Calculated properties

Within LDA, Rb2GeBr3Cl2I (P1) (Cm atomic arrangement with 40% mixed pairs) (remark: doubtful: it includes the strain energy of another functional's geometry) is found to have a configurational energy relative to the ordered Cm structure containing 60% unlike pairs of 0.821 meV atom⁻¹.